First-principles data

VNbO4 (space group P21), neutral oxygen-site vacancy (site 3 of 4), 36-atom cell, from the pure elements by PBEsol → formation energy E_f 5.08 eV
NaBaSrO6Cl (space group F-43m), magnesium dopant on a sodium site, 1 in 4 by PBEsol → calculated width of the largest electronic gap close to EF 0.401 eV, calculated energy gap between occupied and unoccupied states 0.000 eV
InGaPAs (space group R3m), (11-20) facet, 8.1 Å film by PBEsol → surface formation energy 0.55 J/m^2
Fe6AlAsN2 (space group I-42m), (100) surface, 7.8 Å film by PBE → E_vac − EF 4.18 eV